- ClLa3O4 (space group P4/mmm, no. 123): DD-PBE0+SOC calculated E_g (direct) 4.913 eV
- I6InNa2Y (space group R3, no. 146): r2SCAN+rVV10+SOC volume 39.9 Å^3/atom
- Ge3Si4Sn (space group P3m1, no. 156): vdW-DF2 D(E) averaged from about 0.2 eV below to about 0.2 eV above E_F 0.048 states/eV per atom
- AuNiSrZn (space group R3m, no. 160), lattice parameters set to SrNiCuZn values: r2SCAN+rVV10 D(E) averaged from about 0.2 eV below to about 0.2 eV above E_F 0.379 states/eV per atom, average band velocity magnitude at E_F 5.828 10⁵ m/s